Simulation summary

r²SCAN+rVV10 gives Pd(111)/Rb₂Se(111) (remark: this method failed a lab check: work of separation) a work of separation (WoS) of 0.950 J m⁻².